rhombohedral GaInZnO₄ (R3m), gold atom occupying an indium lattice site (AuIn), ordered model, q = 0, defect density 1e20 cm⁻³, orientational average by HSE06 (partly with r²SCAN force constants) + T-matrix and Boltzmann transport (remark: the same calculation in r2SCAN missed its lab check; the real, disordered material conducts heat much less well) => lattice thermal conductivity at 200 K 34.0 W/(m K), lattice thermal conductivity at 400 K 15.3 W/(m K), lattice thermal conductivity at 600 K 9.91 W/(m K)
α-BeO, boron atom occupying an oxygen lattice site (BO), charge state -3, free-carrier scattering neglected, defect concentration 1 × 10²⁰ cm⁻³, directionally averaged by HSE06 (partly with r²SCAN force constants) + T-matrix and Boltzmann transport (remark: the same calculation in r2SCAN missed its lab check on dopants that give free carriers; the defect's scattering is probably a little low) => lattice thermal conductivity at 200 K 228 W/(m K), lattice thermal conductivity at 400 K 117 W/(m K), lattice thermal conductivity at 600 K 86.2 W/(m K)
monoclinic ZrO₂, vacancy on the O sublattice, three-coordinate oxygen site, charge state 0, defect density 1 × 10^20 cm^-3, orientationally averaged by PBEsol (partly with r²SCAN force constants) + T-matrix and Boltzmann transport (remark: the same calculation in r2SCAN missed its lab check; the change in the bonds probably reaches beyond the atoms calculated; the host's anharmonic force constants fit less well than usual; a lower structure may have been missed; this charge state may not be the stable one) => lattice thermal conductivity at 200 K 14.6 W/(m K), lattice thermal conductivity at 400 K 7.32 W/(m K), lattice thermal conductivity at 600 K 5.13 W/(m K)
bixbyite In₂O₃, nitrogen in an interstitial position (Nᵢ), charge state +3, free-carrier scattering neglected, defect concentration 1 × 10²⁰ cm⁻³ by HSE06 (partly with r²SCAN force constants) + T-matrix and Boltzmann transport (remark: the same calculation in r2SCAN missed its lab check on dopants that give free carriers; the defect's scattering is probably a little low; rough, as an atom is too loosely held to be harmonic) => lattice thermal conductivity at 200 K 14.2 W/(m K), lattice thermal conductivity at 400 K 7.47 W/(m K), lattice thermal conductivity at 600 K 5.37 W/(m K)
AlAs, boron atom occupying an arsenic lattice site (BAs), neutral defect with 2 unpaired electrons, concentration 1 × 10²⁰ cm⁻³ by r²SCAN + T-matrix and Boltzmann transport (remark: this method missed its lab check; leaves out scattering by the defect's spin or reorientation; rough, as its electronic state depends on the k-points; sensitive to a small gap between the defect's levels) => lattice thermal conductivity at 200 K 24.6 W/(m K), lattice thermal conductivity at 400 K 18.0 W/(m K), lattice thermal conductivity at 600 K 14.3 W/(m K)
InN, tungsten atom occupying an indium lattice site (WIn), charge state +3, free-carrier scattering neglected, defect concentration 1 × 10²⁰ cm⁻³, directionally averaged by HSE06 (partly with r²SCAN force constants) + T-matrix and Boltzmann transport (remark: the same calculation in r2SCAN missed its lab check on dopants that give free carriers; the defect's scattering is probably a little low; from a small supercell, whose images affect the defect strongly) => lattice thermal conductivity at 200 K 77.1 W/(m K), lattice thermal conductivity at 400 K 42.6 W/(m K), lattice thermal conductivity at 600 K 30.4 W/(m K)
beta-Ga₂O₃, lead atom occupying a gallium lattice site (PbGa), octahedrally coordinated Ga site, q = +1, defect density 1e20 cm⁻³, without phonon-carrier scattering, orientation-averaged by r²SCAN + T-matrix and Boltzmann transport (remark: this method missed its lab check on dopants that give free carriers; the defect's scattering is probably a little low) => lattice thermal conductivity at 200 K 20.9 W/(m K), lattice thermal conductivity at 400 K 10.7 W/(m K), lattice thermal conductivity at 600 K 7.38 W/(m K)
4H-SiC (P6₃mc), molybdenum atom occupying a silicon lattice site (MoSi), 4H structure, defect on Si_k with net charge +1 and 1 unpaired electron, carrier scattering not included, 1e20 defects per cm³, mean over crystal directions by r²SCAN + T-matrix and Boltzmann transport (remark: this method missed its lab check on dopants that give free carriers; the defect's scattering is probably a little low; leaves out scattering by the defect's spin or reorientation; rough, as its electronic state depends on the k-points) => lattice thermal conductivity at 200 K 253 W/(m K), lattice thermal conductivity at 400 K 120 W/(m K), lattice thermal conductivity at 600 K 83.8 W/(m K)
Ge, substitutional niobium (NbGe), 1×10²⁰ cm⁻³ defects in the +1 charge state, Nb displaced on relaxation into an interstitial–vacancy-like pair, without phonon–carrier scattering by HSE06 (partly with r²SCAN force constants) + T-matrix and Boltzmann transport (remark: the same calculation in r2SCAN missed its lab check on dopants that give free carriers; rough, as its electronic state depends on the k-points; the force constants are rough) => lattice thermal conductivity at 200 K 45.4 W/(m K), lattice thermal conductivity at 400 K 26.0 W/(m K), lattice thermal conductivity at 600 K 18.8 W/(m K)
indium arsenide, bromine on the arsenic site, q = +2, n_def = 1 × 10²⁰ cm⁻³, no scattering by free carriers by PBEsol (partly with r²SCAN force constants) + T-matrix and Boltzmann transport (remark: the same calculation in r2SCAN missed its lab check on dopants that give free carriers; the defect's scattering is probably a little low; the host's gap nearly or wholly closes in this functional) => lattice thermal conductivity at 200 K 16.7 W/(m K), lattice thermal conductivity at 400 K 9.13 W/(m K), lattice thermal conductivity at 600 K 6.14 W/(m K)
zincblende BP (F4̄3m), tantalum in an interstitial position (Taᵢ), charge state +1, free-carrier scattering neglected, defect concentration 1 × 10²⁰ cm⁻³ by r²SCAN + T-matrix and Boltzmann transport (remark: this method missed its lab check on dopants that give free carriers) => lattice thermal conductivity at 200 K 103 W/(m K), lattice thermal conductivity at 400 K 62.2 W/(m K), lattice thermal conductivity at 600 K 49.6 W/(m K)
zincblende GeSi, rhodium atom occupying a silicon lattice site (RhSi), ordered host, 1×10²⁰ defects per cm³ in charge state 0, spin 2S = 1 by r²SCAN + T-matrix and Boltzmann transport (remark: this method missed its lab check; leaves out scattering by the defect's spin or reorientation; rough, as its electronic state depends on the k-points; the real, disordered material conducts heat much less well) => lattice thermal conductivity at 200 K 35.3 W/(m K), lattice thermal conductivity at 400 K 23.6 W/(m K), lattice thermal conductivity at 600 K 18.9 W/(m K)
ZnSe, phosphorus atom occupying a selenium lattice site (PSe), charge state -1, free-carrier scattering neglected, defect concentration 1 × 10²⁰ cm⁻³ by r²SCAN + T-matrix and Boltzmann transport (remark: this method missed its lab check on dopants that give free carriers; the defect's scattering is probably a little low) => lattice thermal conductivity at 200 K 24.7 W/(m K), lattice thermal conductivity at 400 K 11.8 W/(m K), lattice thermal conductivity at 600 K 7.46 W/(m K)
ZnTe (F-43m), H on Te's site, charge +1, H relaxed off the site, like an interstitial beside a vacancy, no free-carrier scattering, 1e20 defects/cm³ by HSE06 (partly with r²SCAN force constants) + T-matrix and Boltzmann transport (remark: the same calculation in r2SCAN missed its lab check on dopants that give free carriers; the defect's scattering is probably a little low) => lattice thermal conductivity at 200 K 8.92 W/(m K), lattice thermal conductivity at 400 K 5.79 W/(m K), lattice thermal conductivity at 600 K 4.29 W/(m K)
cubic AlP, chromium atom occupying an aluminum lattice site (CrAl), q = +1, S = 2/2, without phonon–carrier scattering, n_def = 1×10²⁰ cm⁻³ by HSE06 (partly with r²SCAN force constants) + T-matrix and Boltzmann transport (remark: the same calculation in r2SCAN missed its lab check on dopants that give free carriers; the defect's scattering is probably a little low; leaves out scattering by the defect's spin or reorientation) => lattice thermal conductivity at 200 K 94.7 W/(m K), lattice thermal conductivity at 400 K 49.0 W/(m K), lattice thermal conductivity at 600 K 33.6 W/(m K)